Q: What does r2SCAN+U give for tetragonal Cr2WO4Cl4 (space group I41/amd, tetragonal)?
A: The V/N is 25.7 Å³/atom.

Task: estimate the DFT-r2SCAN result for monoclinic YRuO4 (space group P21/c, monoclinic).
Answer: V/N 12.0 Å³/atom